Within r²SCAN, Si in Fd-3m, No. 227 (fully relaxed (110)[1-10] shear deformation) is found to have a shear-induced dilatation at 21% shear strain of -1.5 %, a shear-induced dilatation at 24.5% shear strain of -2.1 %, a shear-induced dilatation at 28% shear strain of -3.0 %, a shear-induced dilatation at 31.5% shear strain of -3.9 %, a shear-induced dilatation at 35% shear strain of -5.0 % and a shear-induced dilatation at 38.5% shear strain of -6.2 %.